First-principles data

We ran r2SCAN+rVV10 on the etch step (*O)3SiCl + H2O(g) → (*O)2SiCl(OH) + *OH (H2O breaking the Si-O back bond) on α-cristobalite SiO2(101) slab terminated with Cl at an areal density of 4.9 nm⁻² (lateral cell size: 1.63 nm²) and found that its calculated gap of the thin slab with its surface states (before the step) is 6.80 eV and its calculated gap of the thin slab with its surface states (with the products adsorbed) is 6.64 eV.